Computed values

[PW6B95-D3(BJ)//ωB97X-D3(BJ)] an intermediate of the gas-phase addition WOCl4 + BH3 → WH(BH2O)Cl4, singlet, with both the old and the new bonds (remark: not checked against measurements): enthalpy change from the free reactants at 298 K = -60.2 kJ/mol
[a mean-field microkinetic model on r2SCAN+rVV10//rev-vdW-DF2 (worse than guessing on published processes)] thermal Rh ALD (CpRh(COD) + HCOOH) on Rh(211), doses: 10 Pa for 2 s then 100 Pa for 10 s, with 5 s purges, cod: 1,5-cyclooctadiene (remark: this model missed its lab check; every site acts as a step edge in the model; the precursor already loosens a ligand as it lands; the model has no sink for the precursor's carbon, so any that stays limits growth; no sign that the precursor is stable; the slab's lower magnetic state isn't used): upper temperature limit of the ALD window (scanned from 50 to 400 °C) = 400 °C
[r2SCAN+rVV10] GeS2 glass, reaction Ge-S + H2O → Ge-OH + H-S of one molecule with one Ge-S bond, at one 2.23 Å bond picked as typical, with the attacked Ge bonded to 4 S, and the leaving S to 2 Ge at an angle of 109° to the bond, at the transition state (remark: a learned potential made the glass): d(Ge–S) between the attacked and leaving atoms = 3.05 Å, Ge–O distance (attacked atom to the molecule's O) = 1.94 Å, distance of the transferred hydrogen atom from the molecule's oxygen atom = 1.06 Å, distance d(S–H) between the leaving and transferred atoms = 1.83 Å
[r2SCAN] amorphous Ga-Zn oxide (Ga:Zn = 1:5), 11 non-hydroxyl O atoms (those within 4 Å of the defect) at interstitial H (charge -1; as a hydroxyl; nearest metals Zn at 2.5 Å, Zn at 2.5 Å, Zn at 2.6 Å, Zn at 2.6 Å and Zn at 3.1 Å) (remark: not checked against measurements; a learned potential made the glass; metals trap two of the electrons, and in HSE06 such forms are almost never as stable as charge +1; includes a lasting rearrangement of the glass; without the cell's charged background, about 0.2 eV higher per unit of positive charge): mean O 1s binding energy shift in the initial-state approximation, relative to the same atoms without the defect = 0.02 eV